DFT results

When substitutional Cl on the O site (Cl<sub>O</sub>) in a sheet of YOI (yttrium oxide iodide) (1 in 8) is calculated with PBEsol, the work function Φ is 2.86 eV.
We ran LDA+SOC on the (0001) face of hcp metallic silver [P6<sub>3</sub>/mmc, no. 194] (4.8 Å film) and found that its work function Φ is 4.84 eV. Measurements on Ag (Fm-3m) find a work function of 4.26 eV (pure bulk).